Simulation summary

| Crystal | System | Functional | Remark | Initial-state ΔBE(Hf 4f) vs. defect-free crystal (single atom at r = 2.0 Å from defect center) [eV] | Initial-state ΔBE(Hf 4f) vs. defect-free crystal (single atom at r = 2.3 Å from defect center) [eV] | Initial-state ΔBE(Hf 4f) vs. defect-free crystal (single atom at r = 2.6 Å from defect center) [eV] | Initial-state ΔBE(Hf 4f) vs. defect-free crystal (single atom at r = 3.2 Å from defect center) [eV] | Initial-state ΔBE(Hf 4f) vs. defect-free crystal (single atom at r = 3.5 Å from defect center) [eV] |
|---|---|---|---|---|---|---|---|---|
| baddeleyite-type HfO2 | Li_i-C_O pair, charge state -1, at the O site coordinated by 4 Hf at 2.14–2.25 Å | r2SCAN meta-GGA | such values missed their lab check, which had only other elements; the frozen core may make Hf's shifts 10 to 20% too large | -0.88 | -0.71 | -0.82 | -0.81 | -0.06 |